Calculated properties

[a mean-field microkinetic model on r2SCAN+rVV10//rev-vdW-DF2 (worse than guessing on published processes)] thermal ALD of TaSi2 on its own Si-terminated (10-12) face with the tantalum precursor Ta(N(CH3)2)5 followed by the co-reactants Si2Cl6 and then H2, doses: 10 Pa for 2 s then 100 Pa for 10 s then 100 Pa for 10 s, with 5 s purges (remark: this model missed its lab check; the model has no sink for the precursor's carbon, so any that stays limits growth; saturation is unsure, as dense layers rebuild the surface; no growth of TaSi2, with solid Si3N4 favoured; that may be false, as this functional puts deposition too far uphill): net Si GPC at 100 °C = 0.00 atoms/nm², net Ta GPC at 100 °C = 0.00 atoms/nm², net Si GPC at 200 °C = 0.00 atoms/nm², net Ta GPC at 200 °C = 0.00 atoms/nm², net Si GPC at 300 °C = 0.00 atoms/nm², net Ta GPC at 300 °C = 0.00 atoms/nm²
[a mean-field microkinetic model on r2SCAN+rVV10//rev-vdW-DF2 (worse than guessing on published processes)] WSi2 film grown by thermal ALD from sequential W(C6H6)2 and SiH4 exposures, in that order, on Si-terminated tetragonal-phase WSi2(112), doses: 10 Pa for 2 s then 100 Pa for 10 s, with 5 s purges (remark: this model missed its lab check; the model has no sink for the precursor's carbon, so any that stays limits growth; saturation is unsure, as dense layers rebuild the surface; no growth of WSi2, with solid SiC favoured; that may be false, as this functional puts deposition too far uphill; the lack of growth may be false, as a ligand can't leave in the model): net Si GPC at 100 °C = 0.00 atoms/nm², net W GPC at 100 °C = 0.00 atoms/nm²
[a mean-field microkinetic model on optB88-vdW//rev-vdW-DF2 (worse than guessing on published processes)] TiSi2 thermal ALD with sequential TiI4 and SiH3CH3 pulses on Si-terminated C54-type TiSi2(111), doses: 10 Pa for 2 s then 100 Pa for 10 s, with 5 s purges (remark: this model missed its lab check; saturation is unsure, as dense layers rebuild the surface; no growth of TiSi2, with solid C favoured; that may be false, as this functional puts deposition too far uphill; not yet steady): net Si GPC at 300 °C = 0.00 atoms/nm², net Ti GPC at 300 °C = 0.00 atoms/nm²